DFT results

## MgScIr2Ga2 intermetallic [P-3m1, No. 164]
PET-OMat-S (machine-learned potential) results
polycrystalline shear modulus in the Voigt-Reuss-Hill approximation: 52.53 GPa
VRH-averaged elastic modulus E: 137.4 GPa
single-crystal elastic constant C11: 255.2 GPa
single-crystal elastic constant C12: 119.3 GPa
single-crystal elastic constant C13: 76.88 GPa
single-crystal elastic constant C33: 119.7 GPa

## GaSiGe2C3N [Pm, No. 6]
PET-OMAD-S (machine-learned potential) results
polycrystalline shear modulus in the Voigt-Reuss-Hill approximation: 141.0 GPa
VRH-averaged elastic modulus E: 337.9 GPa
maximum phonon frequency at Γ (simulation cell): 802.8 1/cm
alloy formation enthalpy from the Pm parent compounds GaSi3C3N and GaGe3C3N: 20.58 meV atom⁻¹
VRH Poisson's ratio: 0.198
H_V (empirical estimate): 21.30 GPa

## Ga6P5Sb [Cm, No. 8]
MACE-MPA-0+D3(BJ) (machine-learned potential) results
polycrystalline shear modulus in the Voigt-Reuss-Hill approximation: 30.54 GPa
VRH-averaged elastic modulus E: 81.27 GPa
VRH Poisson's ratio: 0.331
H_V (empirical estimate): 4.611 GPa
polycrystalline P-wave velocity: 5.158 km/s
shear sound speed (polycrystalline): 2.595 km/s

## In2Ga4PSb5 [P3m1, No. 156]
PBEsol results
polycrystalline shear modulus in the Voigt-Reuss-Hill approximation: 24.85 GPa
VRH-averaged elastic modulus E: 63.77 GPa
single-crystal elastic constant C11: 80.99 GPa
single-crystal elastic constant C12: 34.70 GPa
single-crystal elastic constant C13: 25.78 GPa

## CdHg4Se2S3 [C2]
Stillinger-Weber (force field) results
polycrystalline shear modulus in the Voigt-Reuss-Hill approximation: 24.44 GPa
VRH-averaged elastic modulus E: 64.63 GPa
maximum phonon frequency at Γ (simulation cell): 348.9 1/cm
alloy formation enthalpy from the I-4 parent compounds CdHg4Se5 and CdHg4S5: 2.179 meV atom⁻¹
VRH Poisson's ratio: 0.322
polycrystalline P-wave velocity: 3.548 km/s

## TiCoNiZn intermetallic [I-4m2, No. 119]
PET-OMat-S (machine-learned potential) results
polycrystalline shear modulus in the Voigt-Reuss-Hill approximation: 56.49 GPa
VRH-averaged elastic modulus E: 152.3 GPa
single-crystal elastic constant C11: 220.5 GPa
single-crystal elastic constant C12: 118.8 GPa
single-crystal elastic constant C13: 159.8 GPa
single-crystal elastic constant C33: 189.3 GPa

## ordered Zr0.5Ti0.5FeH [C2/m, No. 12]
PET-OMat-S (machine-learned potential) results
polycrystalline shear modulus in the Voigt-Reuss-Hill approximation: 59.84 GPa
VRH-averaged elastic modulus E: 158.5 GPa
maximum phonon frequency at Γ (simulation cell): 1220 1/cm
alloy formation enthalpy from the Pmma parent compounds TiFeH and ZrFeH: 22.39 meV atom⁻¹
VRH Poisson's ratio: 0.324
polycrystalline P-wave velocity: 5.853 km/s

## cesium tetrafluoroarsenite [C2, No. 5]
PET-MAD-S 1.6 (machine-learned potential) results
polycrystalline shear modulus in the Voigt-Reuss-Hill approximation: 3.53 GPa
VRH-averaged elastic modulus E: 9.93 GPa
VRH Poisson's ratio: 0.407
polycrystalline P-wave velocity: 2.469 km/s
shear sound speed (polycrystalline): 0.978 km/s
θ_D from elastic constants: 119.0 K

## Sc3Sb2S [P-3m1, No. 164]
SevenNet-l3i5 (machine-learned potential) results
polycrystalline shear modulus in the Voigt-Reuss-Hill approximation: 32.43 GPa
VRH-averaged elastic modulus E: 85.17 GPa
single-crystal elastic constant C11: 116.0 GPa
single-crystal elastic constant C12: 49.98 GPa
single-crystal elastic constant C13: 62.39 GPa
single-crystal elastic constant C33: 101.5 GPa

## Cd5ZnS4Te2 [Pmm2, No. 25]
Stillinger-Weber (force field) results
polycrystalline shear modulus in the Voigt-Reuss-Hill approximation: 32.35 GPa
VRH-averaged elastic modulus E: 82.06 GPa
maximum phonon frequency at Γ (simulation cell): 415.6 1/cm
VRH Poisson's ratio: 0.269
polycrystalline P-wave velocity: 4.419 km/s
shear sound speed (polycrystalline): 2.486 km/s

## ordered Mg2Si0.5Ge0.5O4 [F-43m, No. 216]
rigid-ion Morse (force field) results
polycrystalline shear modulus in the Voigt-Reuss-Hill approximation: 89.30 GPa
VRH-averaged elastic modulus E: 228.8 GPa
maximum phonon frequency at Γ (simulation cell): 895.5 1/cm
alloy formation enthalpy from the Fd-3m parent compounds Mg2SiO4 and Mg2GeO4: 4.809 meV atom⁻¹
VRH Poisson's ratio: 0.281
polycrystalline P-wave velocity: 8.730 km/s

## GaAl3P2As2 [Amm2]
LC-ωPBE results
polycrystalline shear modulus in the Voigt-Reuss-Hill approximation: 54.63 GPa
VRH-averaged elastic modulus E: 137.9 GPa
VRH Poisson's ratio: 0.263
H_V (empirical estimate): 8.249 GPa
polycrystalline P-wave velocity: 6.871 km/s
shear sound speed (polycrystalline): 3.898 km/s

## CoNi2Cu5 intermetallic [R3m, No. 160]
EAM (force field) results
polycrystalline shear modulus in the Voigt-Reuss-Hill approximation: 62.25 GPa
VRH-averaged elastic modulus E: 162.5 GPa
single-crystal elastic constant C11: 250.3 GPa
single-crystal elastic constant C12: 98.51 GPa
single-crystal elastic constant C13: 74.71 GPa
single-crystal elastic constant C33: 253.3 GPa

## ordered Mg0.5Hg0.5Se [Cm, No. 8]
MACE-MPA-0 (machine-learned potential) results
polycrystalline shear modulus in the Voigt-Reuss-Hill approximation: 15.01 GPa
VRH-averaged elastic modulus E: 40.12 GPa
VRH Poisson's ratio: 0.337
polycrystalline P-wave velocity: 3.338 km/s
shear sound speed (polycrystalline): 1.656 km/s
θ_D from elastic constants: 180.0 K

## Ga4Al2PBi3Sb2 [P1, No. 1]
PET-OMat-S (machine-learned potential) results
polycrystalline shear modulus in the Voigt-Reuss-Hill approximation: 25.03 GPa
VRH-averaged elastic modulus E: 62.87 GPa
maximum phonon frequency at Γ (simulation cell): 305.1 1/cm
alloy formation enthalpy from the R3 parent compounds Ga4Al2PSb5 and Ga4Al2PBi5: -3.351 meV atom⁻¹
VRH Poisson's ratio: 0.256
polycrystalline P-wave velocity: 3.664 km/s

## cesium beryllium arsenide (Cs4BeAs2) [R-3m, No. 166]
PET-OMAD-S (machine-learned potential) results
polycrystalline shear modulus in the Voigt-Reuss-Hill approximation: 5.61 GPa
VRH-averaged elastic modulus E: 14.86 GPa
single-crystal elastic constant C11: 22.77 GPa
single-crystal elastic constant C12: 11.83 GPa
single-crystal elastic constant C13: 7.06 GPa
single-crystal elastic constant C33: 30.05 GPa

## sodium copper arsenide (Na2CuAs) [Cmcm, No. 63]
PET-MAD-S 1.6 (machine-learned potential) results
polycrystalline shear modulus in the Voigt-Reuss-Hill approximation: 19.73 GPa
VRH-averaged elastic modulus E: 49.11 GPa
VRH Poisson's ratio: 0.244
polycrystalline P-wave velocity: 3.960 km/s
shear sound speed (polycrystalline): 2.304 km/s
θ_D from elastic constants: 277.6 K

## BeAg2SiTe4 [I-4, No. 82]
SevenNet-l3i5 (machine-learned potential) results
polycrystalline shear modulus in the Voigt-Reuss-Hill approximation: 14.15 GPa
VRH-averaged elastic modulus E: 38.24 GPa
single-crystal elastic constant C11: 57.10 GPa
single-crystal elastic constant C12: 34.50 GPa
single-crystal elastic constant C13: 36.97 GPa
single-crystal elastic constant C33: 54.03 GPa

## scandium carbide (Sc4C3) [I-43d, No. 220]
PET-OMat-S (machine-learned potential) results
polycrystalline shear modulus in the Voigt-Reuss-Hill approximation: 43.46 GPa
VRH-averaged elastic modulus E: 115.2 GPa
single-crystal elastic constant C11: 151.3 GPa
single-crystal elastic constant C12: 89.60 GPa
single-crystal elastic constant C44: 54.67 GPa
VRH Poisson's ratio: 0.326

## mercury polonide [P3_121, No. 152]
PBEsol results
polycrystalline shear modulus in the Voigt-Reuss-Hill approximation: 12.27 GPa
VRH-averaged elastic modulus E: 31.83 GPa
single-crystal elastic constant C11: 39.96 GPa
single-crystal elastic constant C12: 14.10 GPa
single-crystal elastic constant C13: 20.87 GPa
single-crystal elastic constant C33: 45.69 GPa

## ordered Cd0.6Hg0.4Te [Imm2, No. 44]
PET-OMat-S (machine-learned potential) results
polycrystalline shear modulus in the Voigt-Reuss-Hill approximation: 13.18 GPa
VRH-averaged elastic modulus E: 34.95 GPa
VRH Poisson's ratio: 0.325
polycrystalline P-wave velocity: 2.857 km/s
shear sound speed (polycrystalline): 1.454 km/s
θ_D from elastic constants: 146.0 K

## SrAgIn2 intermetallic [R-3m, No. 166]
PET-MAD-S 1.6 (machine-learned potential) results
polycrystalline shear modulus in the Voigt-Reuss-Hill approximation: 22.14 GPa
VRH-averaged elastic modulus E: 55.86 GPa
single-crystal elastic constant C11: 89.87 GPa
single-crystal elastic constant C12: 29.41 GPa
single-crystal elastic constant C13: 22.67 GPa
single-crystal elastic constant C33: 44.73 GPa

## hafnium manganese gallium antimonide (Hf3Mn3GaSb2) [P-62m, No. 189]
PET-OMat-S (machine-learned potential) results
polycrystalline shear modulus in the Voigt-Reuss-Hill approximation: 10.10 GPa
VRH-averaged elastic modulus E: 29.48 GPa
single-crystal elastic constant C11: 151.9 GPa
single-crystal elastic constant C12: 137.9 GPa
single-crystal elastic constant C13: 105.1 GPa
single-crystal elastic constant C33: 123.9 GPa

## CrPd2Au6 intermetallic [C2/m, No. 12]
PET-OMat-S (machine-learned potential) results
remark: not the ground state
polycrystalline shear modulus in the Voigt-Reuss-Hill approximation: 31.39 GPa
VRH-averaged elastic modulus E: 86.45 GPa
VRH Poisson's ratio: 0.377
polycrystalline P-wave velocity: 3.179 km/s
shear sound speed (polycrystalline): 1.413 km/s
θ_D from elastic constants: 184.7 K

## CsAlTe2 [C2/c]
PET-OMAD-S (machine-learned potential) results
polycrystalline shear modulus in the Voigt-Reuss-Hill approximation: 4.71 GPa
VRH-averaged elastic modulus E: 12.35 GPa
VRH Poisson's ratio: 0.312
polycrystalline P-wave velocity: 1.986 km/s
shear sound speed (polycrystalline): 1.038 km/s
θ_D from elastic constants: 101.5 K

## InAl3P2Sb2 [R3m]
PET-MAD-S 1.6 (machine-learned potential) results
polycrystalline shear modulus in the Voigt-Reuss-Hill approximation: 30.47 GPa
VRH-averaged elastic modulus E: 78.14 GPa
single-crystal elastic constant C11: 105.7 GPa
single-crystal elastic constant C12: 39.60 GPa
single-crystal elastic constant C13: 31.83 GPa
single-crystal elastic constant C33: 120.2 GPa

## Bi6O8S [R-3, No. 148]
PBEsol results
polycrystalline shear modulus in the Voigt-Reuss-Hill approximation: 24.46 GPa
VRH-averaged elastic modulus E: 58.69 GPa
single-crystal elastic constant C11: 79.34 GPa
single-crystal elastic constant C12: 12.28 GPa

## Mn2V2Cr3Ru intermetallic [Pmmm, No. 47]
SevenNet-l3i5 (machine-learned potential) results
polycrystalline shear modulus in the Voigt-Reuss-Hill approximation: 59.80 GPa
VRH-averaged elastic modulus E: 163.2 GPa
maximum phonon frequency at Γ (simulation cell): 298.7 1/cm
VRH Poisson's ratio: 0.364
polycrystalline P-wave velocity: 5.955 km/s
shear sound speed (polycrystalline): 2.751 km/s

## FeCu2Pt2Pd4 intermetallic [Imm2, No. 44]
EAM (force field) results
polycrystalline shear modulus in the Voigt-Reuss-Hill approximation: 59.57 GPa
VRH-averaged elastic modulus E: 162.2 GPa
maximum phonon frequency at Γ (simulation cell): 222.3 1/cm
alloy formation enthalpy from the I4/mmm parent compounds FePt4Pd4 and FeCu4Pd4: -20.60 meV atom⁻¹
VRH Poisson's ratio: 0.361
polycrystalline P-wave velocity: 4.495 km/s

## clinopyroxene CaFeGe2O6
MACE-MPA-0 (machine-learned potential) results
polycrystalline shear modulus in the Voigt-Reuss-Hill approximation: 35.26 GPa
VRH-averaged elastic modulus E: 93.97 GPa
VRH Poisson's ratio: 0.333
polycrystalline P-wave velocity: 5.646 km/s
shear sound speed (polycrystalline): 2.828 km/s
θ_D from elastic constants: 404.8 K

## Sc3Hf3MnTe2 [P-62m]
MACE-MPA-0 (machine-learned potential) results
polycrystalline shear modulus in the Voigt-Reuss-Hill approximation: 34.29 GPa
VRH-averaged elastic modulus E: 87.47 GPa
single-crystal elastic constant C11: 104.0 GPa
single-crystal elastic constant C12: 51.27 GPa
single-crystal elastic constant C13: 42.13 GPa
single-crystal elastic constant C33: 106.1 GPa

## AcZnAsO [P4/nmm, No. 129]
MACE-MPA-0 (machine-learned potential) results
polycrystalline shear modulus in the Voigt-Reuss-Hill approximation: 35.69 GPa
VRH-averaged elastic modulus E: 91.72 GPa
single-crystal elastic constant C11: 147.5 GPa
single-crystal elastic constant C12: 49.16 GPa
single-crystal elastic constant C13: 46.87 GPa
single-crystal elastic constant C33: 83.60 GPa